compound, symmetry, system, theory, average DOS within approximately ±0.2 eV of the Fermi level [states/eV per atom]
Au4SnIn, R3, at 8 GPa, r2SCAN+D3(BJ), 0.274